Crystal  System  Theory  Remark  Core-level In 3d binding-energy shift (relative to its element's mean in the defect-free film) [eV]
non-crystalline In-Zn oxide of metal composition In:Zn = 2:1  In atom (neighbours O at 2.13, 2.14, 2.18, 2.23 and 2.24 Å; H at 1.95 Å; nearest metal Zn at 3.29 Å; 1.95 Å from the defect) at an O vacancy holding one H (charge -1; as H on metal; the missing O was bonded to 4 In; nearest metals In at 2.0 Å, In at 2.2 Å, In at 2.3 Å, In at 2.6 Å and Zn at 3.5 Å)  LAK ΔSCF on r2SCAN geometries  not checked against measurements; a learned potential made the glass; it may ionize in a larger cell; metals trap two of the electrons, and in HSE06 such forms are almost never as stable as charge +1; without the cell's charged background, about 0.2 eV higher per unit of positive charge  -0.22